Simulation summary

Within SCAN, NbTaSrBa₃S₉ [P3m1] is found to have an electron effective mass m* of 0.39 m₀.
MgB2Se4 [I4/m] was studied in r2SCAN+D3(BJ)-ATM, where its electron effective mass m* equals 0.49 m₀.
Cs4TeSe [P4/mmm] was studied in vdW-DF3-opt2, where its electron effective mass m* equals 0.31 m₀.
Ca2Mg2PAsI2 [P2/m] was studied in HSE, where its electron effective mass m* equals 0.29 m₀.
Ca₂HFCl₂ [P-4m2] was studied in HSE, where its electron effective mass m* equals 0.56 m₀.
Within r2SCAN+D3(BJ), Ga₃AlS₄F₄ [P3m1] is found to have an electron effective mass m* of 0.30 m₀.
AlSc₂N₃ [Pmmn] was studied in HSE, where its electron effective mass m* equals 0.35 m₀.
Na2Ba2BiSb [P-4m2] was studied in r²SCAN, where its electron effective mass m* equals 0.20 m₀.